Computed values

Calculations on a substitutional Ni impurity at the Sn site in rutile SnO<sub>2</sub> (charge -1, spin 3/2, about D2h symmetry) with HSE06 (remark: the ground state is unsure) yield a net spin on all the Ni atoms of 2.21 electrons, a net spin on all the O atoms of 0.78 electrons and a net spin on all the Sn atoms of 0.01 electrons.